DFT results

monoclinic AlB3N4 [Cm], ε_[100] = +1.6%, uniaxial / PBEsol on HSE06 bands + spin-orbit coupling / longitudinal electron mobility (parallel to stress, 300 K): 62.31 cm²/(V s)
tetragonal AlBP2 [P-4m2], ε_[110] = -1.5%, uniaxial / PBEsol on HSE06 bands + spin-orbit coupling (remark: doubtful) / longitudinal electron mobility (parallel to stress, 300 K): 400.3 cm²/(V s) / average μ_h normal to the stress axis at room temperature: 694.6 cm²/(V s)
rhombohedral AlBAs2 [R3m], ε_[1-100] = -2%, uniaxial / PBEsol on HSE06 bands + spin-orbit coupling (remark: doubtful) / longitudinal electron mobility (parallel to stress, 300 K): 487.2 cm²/(V s) / isotropically averaged hole mobility (T = 300 K): 641.0 cm²/(V s) / hole mobility along the stress direction at room temperature: 1206 cm²/(V s) / average μ_h normal to the stress axis at room temperature: 358.6 cm²/(V s)